Task: estimate the r2SCAN meta-GGA result for Ba2Pt2Al in C2/c, no. 15.
Answer: V_zz at the Pt nucleus 30.4 ×10²¹ V/m² and EFG asymmetry (Pt) 0.44

Task: estimate the r2SCAN meta-GGA result for lithiowodginite (LiTa3O8).
Answer: S_vib(298 K) 226 J/(mol K) and S_vib(1000 K) 547 J/(mol K)

Task: estimate the r2SCAN meta-GGA result for FeB-type LaSi in Pnma.
Answer: La 5d orbital occupancy per atom 2.2, centroid of the occupied La 5d PDOS (E_F = 0) -1.96 eV, La 4f orbital occupancy per atom 0.1, centroid of the occupied La 4f PDOS (E_F = 0) -1.63 eV, Si 3p orbital occupancy per atom 2.8 and centroid of the occupied Si 3p PDOS (E_F = 0) -2.71 eV

Task: estimate the r2SCAN+rVV10 result for Bi(0001) bonded to CaO(001).
Answer: equilibrium interfacial distance d_0 3.19 angstrom